Simulation summary

CH3OH* → CH3* + OH* on the Mo(110) surface with 1.7 PhEt nm⁻² preadsorbed, 1.75 nm² cell, PhEt: ethylbenzene by rev-vdW-DF2 (remark: the search may have missed a lower arrangement of the layer) → breaking C-O bond distance at the TS 2.10 Å, imaginary frequency of the transition state (magnitude, rigid slab) 413 cm⁻¹, net charge on the adsorbate at the saddle point (Bader partitioning) -0.48 e, zero-point energy correction to the forward activation energy -0.16 eV
dissociation of adsorbed CO into C* and O* on Co/Si-terminated CoSi(100) precovered with 3.4 CO nm⁻², 1.17 nm² cell by rev-vdW-DF2 → breaking C-O bond distance at the TS 1.87 Å, imaginary frequency of the transition state (magnitude, rigid slab) 380 cm⁻¹, net charge on the adsorbate at the saddle point (Bader partitioning) -1.78 e, zero-point energy correction to the forward activation energy -0.07 eV